Computed values

HSE predicts that a neutral Si interstitial in WTi2SiC4 in Pm (32-atom cell, from the pure elements) (remark: doubtful: it includes the strain energy of another functional's geometry) has a defect formation energy of 1.31 eV.

GGA-PBEsol predicts that Mn substituting for Ti in TiRhAs in P31m (1 in 9) has a substitution energy of 2.02 eV.

SOGGA gives GeO8TiZr2 in Cmmm, #65 a computed widest gap near the Fermi level of 1.625 eV and a computed gap between filled and empty levels of 1.625 eV.

GGA-PBEsol predicts that BIn3NP3 in Cm, #8 has an energy of formation of -0.09 eV/atom.

r²SCAN predicts that Br2HTl (100) in I4/mcm, #140 (film thickness 3.7 Å) has an electron affinity of 3.17 eV.

HSE gives F6Hg2Nb (10-10) in P-31m, #162 (film thickness 17.3 Å) a density of states within about 0.2 eV of the Fermi level of 0.084 states/eV per atom.

HSEsol predicts that MgO5TiZr (100) in C2/m, #12 (film thickness 10.0 Å) has an electron affinity of 3.95 eV.

HSE predicts that a Mn-on-In substitution (Mn_In) in 3R-CuInO2 (site fraction 1/7) (remark: doubtful) has a computed widest gap near the Fermi level of 1.340 eV.

GGA-PBEsol predicts that Fe6SiSn2 in P-62m, #189 has an energy of formation of -0.01 eV/atom.

r²SCAN+D3(BJ)-ATM gives the (110) surface of Ta4Ru3Al in P4/mmm (4.2 Å film) a work function of 4.33 eV.

MS1 predicts that CoRh2Sn (100) in I4/mmm, #139 (film thickness 6.0 Å) has a density of states within about 0.2 eV of the Fermi level of 0.717 states/eV per atom, a spin polarisation near the Fermi level of -22.56 % and a largest spin moment on one atom of 2.149 μB.

HSE gives the (100) surface of CaMn4Ge6 in I-42m (9.5 Å film) a density of states within about 0.2 eV of the Fermi level of 0.316 states/eV per atom, a spin polarisation near the Fermi level of -7.73 % and a largest spin moment on one atom of 4.163 μB.

rMS-RPBEl predicts that AlBInP3 (11-20) in P3m1, #156 (film thickness 5.6 Å) has an ionization energy of 4.91 eV.

MS0 gives CaLaMg2 in Fm-3m, #225 a density of states within about 0.4 eV of the Fermi level of 0.822 states/eV per atom.

GGA-PBEsol gives a neutral Ga vacancy (V_Ga) in CaGa2Rh3 in P6/mmm, #191 (36-atom supercell, elemental reference states) a defect formation energy of 3.14 eV.

SevenNet-0+D3(BJ) (machine-learned potential) predicts that a neutral S vacancy (V_S) (next to 4 Cd) in ordered Cd0.875Hg0.125S0.25Se0.75 in P3m1, #156 (32-atom supercell, elemental reference states) has a defect formation energy of 2.79 eV.

BEEF-vdW predicts that PPd2 (111) in Fm-3m, #225 (film thickness 19.6 Å) has a work function of 4.64 eV.

GGA-PBEsol predicts that a Cl-on-S substitution (Cl_S) (2-fold site) in AsKS3 in P1, #1 (site fraction 1/18) has a substitution energy of 0.17 eV.

GGA-PBEsol predicts that a neutral Se vacancy (V_Se) (site 1 of 3) in ordered Cd0.5Hg0.5Se0.75Te0.25 in P1, #1 (32-atom supercell, elemental reference states) has a defect formation energy of 1.98 eV.

MACE-MPA-0 (machine-learned potential) predicts that spinel Al2CdO4 in Fd-3m, #227 has a volume of 10.8 Å³/atom.

r²SCAN-L gives neutral antisite Sc on the In sublattice (Sc_In) in CoInIrSc in F-43m, #216 (supercell of 32 atoms) (remark: doubtful) a density of states within about 0.4 eV of the Fermi level of 0.423 states/eV per atom.

r²SCAN predicts that Br4HgTi2 in C2/m, #12 (remark: without LO-TO splitting) has a top optical phonon of 326 cm-1.

r²SCAN+D3(BJ)-ATM predicts that a Cd-on-Au substitution (Cd_Au) in AuHfIn in F-43m, #216 (site fraction 1/16) (remark: doubtful) has a substitution energy of 2.35 eV.

HSE predicts that BaS3V (110) in C2221, #20 (film thickness 22.9 Å) has a net moment of 0.20 μB/atom.